NdGeSi in Imma, orthorhombic, biaxial ε∥ = -1.5%, (001) plane by r²SCAN (remark: doubtful) → density of states within about 0.2 eV of the Fermi energy 0.821 states/eV per atom, spin polarization near the Fermi level 50.55 %
TaSiCSn in P3m1, at 5 GPa by PBEsol → volume strain εV -3.365 %
Mn3Fe3Sn2 in P-6m2, +3% biaxial strain in the (0001) plane by PBE (remark: doubtful: the cell may not be fully relaxed) → net spin moment 1.84 Bohr magnetons per atom
ScGaAl2N4 in Pm, +4.5% biaxial strain in the (010) plane by PBE → electron effective mass 0.30 m_e